Calculations on Co5Pt4 (space group I4/mmm) with r²SCAN yield a σ_abs/V for a small spherical nanoparticle in water at λ = 400–700 nm of 13 μm²/μm³ and a σ_abs/V for a small spherical nanoparticle in water at λ = 700–1350 nm of 3.1 μm²/μm³. With r²SCAN, we obtain for BaPdAl3 (space group I4mm) a σ_abs/V for a small spherical nanoparticle in water at λ = 400–700 nm of 22 μm²/μm³ and a σ_abs/V for a small spherical nanoparticle in water at λ = 700–1350 nm of 4.4 μm²/μm³.